Calculated properties

Calculations on a neutral missing Cu atom (VCu) in hexagonal CaY₂Cu₆ in P6/mmm, no. 191 (supercell size: 27 atoms, reference: pure elements) with r2SCAN yield a defect formation energy of 0.77 eV.
Calculations on orthorhombic BaLuCuS₃ in Cmcm, no. 63 with PBEsol yield an onset of strong absorption (10 per μm) of 2.956 eV, a reflectance at 589 nm of 26.15 %, a refractive index at 589 nm of 3.088, an extinction coefficient at 589 nm of 0.120, a refractive index at 193 nm of 2.253 and an extinction coefficient at 193 nm of 1.673.
With r2SCAN, we obtain for Pb on the Ag site (PbAg) in rhombohedral CaAg₂C₂O₆ in R3̄, no. 148 (1 in every 8 substituted) a net spin moment of the cell of 1 μB and a largest spin moment on one atom of 0.170 μB.
Calculations on Ge on the Sn site (GeSn) in hexagonal Mg₃RuPd₂Sn₃ in P6̄2m, no. 189 (1 in every 9 substituted) with PBEsol yield a density of states within about 0.4 eV of the Fermi level of 0.423 states/eV per atom.